{"compound": "triclinic Cs5Ge2TeS6", "space_group": "P-1", "method": "HSE06", "calculated band gap [eV]": 2.10}